Sc4AsTe3Se [Cm, monoclinic]
functional: r2SCAN meta-GGA
mean atomic volume: 26 Å^3/atom

In3Ga5P2As6 [Cm], Se substituting for As (site 2 of 6), 1 in 18
functional: r2SCAN meta-GGA
lattice constant a: 7.109 Å
unit cell dimension b: 4.101 Å
cell length c: 26.89 Å
average bond length at the dopant site (4 nearest neighbors): 2.588 Å
change in cell volume per atom: 0.892 %

MnFe2Ni [R-3m], (11-20) surface, 4.9 Å film
functional: PBEsol+DMFT
calculated bandgap energy: 0.0 eV

Al2VO5 [Cmcm, orthorhombic], (001) surface plane, film 9.6 angstroms in thickness
functional: GGA-PBEsol
electron affinity χ: 4.5 eV

Ti6GeSi2 [P-62m, hexagonal], (10-10) surface plane, film 11.9 angstroms in thickness
functional: r2SCAN meta-GGA
DOS within ~0.2 eV of EF: 0.855 states/eV per atom

Ta2NbSi2 [P4/mbm, tetragonal], (100) surface plane, film 13.4 angstroms in thickness
functional: PET-OMAD-S (machine-learned potential)
surface formation energy: 2.7 J/m2

PdCu4Sb [F-43m, cubic], neutral missing Sb atom, supercell size: 24 atoms, reference: pure elements
functional: GGA-PBEsol
defect formation energy: 2.3 eV

NbPd14Ag [P4/mmm, tetragonal], neutral Nb-on-Pd antisite (site 5 of 5), supercell size: 32 atoms, reference: pure elements
functional: BEEF-vdW
remark: doubtful: it includes the strain energy of another functional's geometry
defect formation energy: -1.3 eV